Computed values

Formula	Symmetry	System	Theory	Result
AlB2-type tantalum diboride	P6/mmm	Br incorporated on the B sublattice, 1 in 16	GGA-PBEsol	density of states within about 0.4 eV of the Fermi level 0.296 states/eV per atom
Ti2Cu3Al3	Pmmm	neutral Cu-on-Ti antisite, 32-atom cell	HSE06 hybrid DFT	density of states within about 0.4 eV of the Fermi level 0.477 states/eV per atom
AgPd2Hf	P4/mmm	neutral H at an interstitial site, 32-atom cell	HSE06 hybrid DFT	density of states within about 0.4 eV of the Fermi level 0.273 states/eV per atom
In3GaZn8La3	P1	far pair	r2SCAN meta-GGA	density of states within about 0.4 eV of the Fermi level 0.387 states/eV per atom
NbIr3	Pm-3m	In substituting for Ir, 1 in 24	GGA-PBEsol	density of states within about 0.4 eV of the Fermi level 0.417 states/eV per atom
CoW3B3	Cmcm	neutral Co monovacancy, 42-atom cell	HSE06 hybrid DFT	density of states within about 0.4 eV of the Fermi level 0.267 states/eV per atom
Ga2Au8Mg	P-1	neutral Mg-on-Ga antisite defect, 33-atom cell	GGA-PBEsol	density of states within about 0.4 eV of the Fermi level 0.251 states/eV per atom
ordered TaW0.5Mo0.5	F-43m	-	HSEsol	density of states within about 0.4 eV of the Fermi level 0.628 states/eV per atom
Fe4Mn8Y	I4/mmm	neutral Mn monovacancy (10-fold site), 26-atom cell	HSE06 hybrid DFT	density of states within about 0.4 eV of the Fermi level 0.483 states/eV per atom; spin polarisation near the Fermi level -43.73 %; net spin moment of the cell 79.05 μB; largest spin moment on one atom 4.090 μB
NiPtCo4Fe6	P4mm	Ir incorporated on the Co sublattice (site 1 of 4), 25% Ir	r2SCAN meta-GGA	density of states within about 0.4 eV of the Fermi level 0.638 states/eV per atom; spin polarisation near the Fermi level -58.39 %; net spin moment of the cell 26.27 μB; largest spin moment on one atom 3.292 μB
SnAg2Au	P4/mmm	neutral Ag-on-Au antisite defect, 32-atom cell	HSE06 hybrid DFT	density of states within about 0.4 eV of the Fermi level 0.255 states/eV per atom
In2Ni3PdZr2	P-4m2	-	r2SCAN+rVV10	density of states within about 0.4 eV of the Fermi level 0.668 states/eV per atom